First-principles data

We ran PET-OMat-S (machine-learned potential) on hexagonal NiSi (space group P63/mmc) and found that its heat of formation is -0.38 eV per atom. Experimentally, NiSi (Pnma) has a formation enthalpy of -20.5 kcal/mol, or -0.444 eV/atom (298 K).

When tetragonal CdCl2 (space group P-4m2) is calculated with PET-MAD-S 1.6+D3(BJ) (machine-learned potential), the heat of formation is -1.31 eV per atom. When CdCl2 (CdCl2 type, R-3m) is measured, the formation enthalpy is -93.6 kcal/mol (298 K).

When orthorhombic AgAlSeS (space group I212121) is calculated with GGA-PBE, the heat of formation is -0.69 eV per atom.

When MoFeB8 (space group C2/m) is calculated with PET-OMat-S (machine-learned potential), the heat of formation is -0.11 eV per atom.

We ran GGA-PBE on SnC (space group P63mc) (remark: doubtful: it includes the strain energy of another functional's geometry) and found that its heat of formation is 0.76 eV per atom.

We ran r²SCAN on rhombohedral In4C3 (space group R-3m) (remark: doubtful: it includes the strain energy of another functional's geometry) and found that its heat of formation is 0.84 eV per atom.

We ran r2SCAN+rVV10 on trigonal Cs2PtC2 (space group P-3m1) and found that its heat of formation is -0.20 eV per atom.

When monoclinic NbTi2Se6 (space group C2/m) is calculated with r2SCAN+rVV10 (remark: doubtful: it includes the strain energy of another functional's geometry), the heat of formation is -1.16 eV per atom.

When tetragonal ordered Sn0.5Ge2.5Pb2 (space group I-4m2) is calculated with SCAN, the heat of formation is 0.18 eV per atom.

We ran PBE+U on monoclinic Cd3NiCr8O16 (space group Cm) and found that its heat of formation is -2.11 eV per atom.

When hexagonal PdIn3 (space group P63/mmc) is calculated with LDA (remark: doubtful: it includes the strain energy of another functional's geometry), the heat of formation is -0.08 eV per atom.

When orthorhombic CaZn3O4 (space group Amm2) is calculated with RPBE, the heat of formation is -1.71 eV per atom.

When tetragonal NaLaPb2O6 (space group P4/mmm) is calculated with optB88-vdW (remark: doubtful: it includes the strain energy of another functional's geometry), the heat of formation is -1.69 eV per atom.

We ran MACE-MPA-0 (machine-learned potential) on orthorhombic ordered GaP0.2Sb0.8 (space group Imm2) and found that its heat of formation is -0.19 eV per atom.

We ran LDA on Ge2BiSbTe5 (space group P3m1) (remark: doubtful: it includes the strain energy of another functional's geometry) and found that its heat of formation is -0.11 eV per atom.

When orthorhombic ordered GeS0.5Se0.5 (space group Pmn21) is calculated with GGA-PBE (remark: doubtful: it includes the strain energy of another functional's geometry), the heat of formation is -0.24 eV per atom.

When orthorhombic Mn2CuAl (space group Pmmm) is calculated with PBE+rVV10L (remark: doubtful: it includes the strain energy of another functional's geometry), the heat of formation is -0.02 eV per atom.

We ran GGA-PBE on monoclinic ordered Zr0.5Hf0.5O2 (space group P2/c) and found that its heat of formation is -3.44 eV per atom.

When W2MoNbS8 (space group P3m1) is calculated with PBE+D3(BJ), the heat of formation is -1.02 eV per atom.

When rhombohedral Hf2Ti2CN3 (space group R3m) is calculated with PET-OMAD-S (machine-learned potential), the heat of formation is -1.71 eV per atom.

We ran MACE-MPA-0 (machine-learned potential) on P-Ti3AlC and found that its heat of formation is -0.62 eV per atom.

When trigonal ordered TiS0.75Se1.25 (space group P3m1) is calculated with PET-MAD-S 1.6 (machine-learned potential) (remark: doubtful: it includes the strain energy of another functional's geometry), the heat of formation is -1.39 eV per atom.

We ran PBE+U on MgCoO2 (space group P21/m) and found that its heat of formation is -2.15 eV per atom.

When monoclinic ordered Sn0.4Si0.6 (space group Cm) is calculated with GGA-PBEsol, the heat of formation is 0.12 eV per atom.

When trigonal Pb4HgSnS6 (space group P-3m1) is calculated with PET-OMat-S (machine-learned potential), the heat of formation is -0.42 eV per atom.

When Ti3P2S3 (space group P-62m) is calculated with GGA-PBEsol, the heat of formation is -1.00 eV per atom.

We ran MACE-MPA-0 (machine-learned potential) on monoclinic Ni3Sn2Bi2 (space group Cm) and found that its heat of formation is -0.09 eV per atom.

When tetragonal SnZnO2 (space group P4mm) is calculated with r²SCAN (remark: doubtful: it includes the strain energy of another functional's geometry), the heat of formation is -1.30 eV per atom.

When tetragonal TaVSe5 (space group I4mm) is calculated with MACE-MPA-0 (machine-learned potential), the heat of formation is -0.26 eV per atom.

When WTi3S3Se5 (space group Pm) is calculated with vdW-DF, the heat of formation is -1.07 eV per atom.

We ran GGA-PBEsol on RhCo (space group P-6m2) and found that its heat of formation is 0.08 eV per atom.

We ran GGA-PBE on tetragonal LuTaO4 (space group P-4m2) (remark: doubtful) and found that its heat of formation is -3.01 eV per atom.